Calculated properties

Calculations on the cleavage of the Si–Si bond in the Si cluster model Si(OH)$_3$-SiH$_2$OH by aqueous F⁻ (1 M etchant, 3 more waters treated explicitly, associative channel) with LC-ωPBE-D3(BJ)/SMD//B3LYP-D4 (remark: this method missed its lab check) yield a Gibbs energy of the product complex relative to the separated reactants (25 °C) of -90.1 kJ/mol.

With r2SCAN with semicore states, we obtain for a Zn atom (bonded to 4 O at 1.89 to 2.05 Å) (the lower in coupling of 2 such) in amorphous InGaZnO4 of low density (5.24 g/cm³) (defect-free, quenched sample 1) (remark: such values missed their lab check; a learned potential made the glass) a quadrupole coupling C_Q of ⁶⁷Zn of 17.5 MHz.

Calculations on a V_O filled by one H in amorphous Ga-Zn-O, Ga:Zn = 5:1 with HISS (remark: a learned potential made the glass; not checked against measurements) yield a standard deviation over sites of the transition level (+1/-1) of 0.28 eV and a standard deviation over sites of the transition level (+1/-1, after any downhill hop at each charge) of 0.23 eV.

With r2SCAN, we obtain for Mg at an interstitial site (Mg$_{i}$) in C-type scandium oxide a Bader charge of the Mg atom (defect charge +2) of 1.72 e, a Bader charge of the Mg atom (defect charge +1) of 1.72 e and a Bader charge of the Mg atom (defect charge 0) of 1.72 e.

With scalar-relativistic PBE0, we obtain for a two-atom system of uncharged Al and Ta in free space (ΔE = E$_{pair}$ − ΣE_atom, lowest electronic state identified) (remark: not checked against measurements) an interaction energy (0.25 Å apart) of 8967.4 eV, an interaction energy (0.3 Å apart) of 5684.1 eV, an interaction energy (0.35 Å apart) of 3788.5 eV, an interaction energy (0.4 Å apart) of 2632.5 eV, an interaction energy (0.45 Å apart) of 1880.4 eV and an interaction energy (0.5 Å apart) of 1362.6 eV.

Calculations on wurtzite GaN co-doped with Sr (8.33% of cation sites) and Sn (8.33% of cation sites) (stress-free, single Ga$_{40}$Sr$_4$Sn$_4$N$_{48}$ special quasirandom structure, collective polarization reversal through the hexagonal-BN-like intermediate) with r2SCAN+rVV10 yield a volume per cation site (at the transition state) of 24.01 Å³, a c/a ratio (at the transition state) of 1.391 and a calculated band gap (at the transition state) of 1.15 eV.

With PBE0-D3(BJ)//ωB97X-D3(BJ), we obtain for the gas-phase dissociative ionization e⁻ + Ni(OH)(acac) → Ni(OH) + acac⁺ (rearranged) + 2 e⁻ (acac: acetylacetonato) (remark: not checked against measurements) a thermochemical threshold energy at 0 K of 12.56 eV.

With optB88-vdW//rev-vdW-DF2, we obtain for the reaction WH(Cp)* → WH* + (Cp)* on W(110) (remark: this method puts whole depositions too far uphill) a reaction energy (each species adsorbed separately) of 0.57 eV.

With B2GP-PLYP-D3(BJ)//ωB97X-D3(BJ), we obtain for the gas-phase ion-pair dissociation e⁻ + VH$_4$ → VH$_3$⁺ (rearranged) + H⁻ + e⁻ (remark: not checked against measurements) a thermochemical threshold energy at 0 K of 7.82 eV.

With optB88-vdW//rev-vdW-DF2, we obtain for the reaction AlHF* → AlH* + F* on Ru(0001) (remark: the same calculation in rev-vdW-DF2 missed its lab check) an activation barrier from the adsorbed reactant of 1.94 eV.

With r2SCAN, we obtain for w-Al$_{0.83}$Sc$_{0.17}$N with 12.5% O on the anion sublattice and 4.17% compensating vacancies on the cation sublattice (fully relaxed, single Al$_{38}$Sc$_8$N$_{42}$O$_6$ SQS) a static permittivity perpendicular to c (at fixed strain) of 8.25 and a static permittivity along c (at fixed strain) of 12.72.

With r2SCAN with HSE06 band edges + a polaron self-interaction correction, we obtain for Sr on the Al site (SrAl) in alpha-alumina [R$\bar{3}$c] (remark: such peaks were too low in GaN; this method missed its lab check on levels) an emission peak if radiative (electron capture at charge 0) of 4.42 eV.

With r2SCAN+rVV10, we obtain for a 5-atom Ag cluster on graphene (lowest heaped or upright form) a shortest Ag-Ag distance within the cluster of 2.63 Å, a shortest distance to a surface C atom of 2.64 Å, a net Bader charge on the cluster of 0.46 e, a net Hirshfeld spin moment on the cluster of 0.2 μB and an adhesion energy against the free cluster frozen in this shape (positive if bound) of 0.93 eV.

With RPBE, we obtain for the O-vacancy pair (ON–VN) in rock-salt zirconium nitride [Fm$\bar{3}$m] (in the lowest-lying minimum on its diffusion path) (remark: a rival form or path lies close; not checked against measurements) a relaxation volume of 0.8 Å³.

Calculations on a Pt substitutional (PtTi) in α-titanium with r2SCAN (remark: the same calculation in PBEsol missed its lab check) yield a relaxation volume of -4.9 Å³, a slope of the formation energy with tensile biaxial strain in the (001) plane of 48 meV/% and a slope of the formation energy with tensile strain under uniaxial stress along [100] of 15 meV/%.

With ωB97X-D3(BJ), we obtain for gaseous ZnEt2(NHMe2)⁻ (doublet, in loosely held pieces, anion of: (dimethylamine)diethylzinc) (remark: the ion is at best metastable) a shortest Zn-C distance of 2.032 Å and a Zn-N distance of 3.548 Å.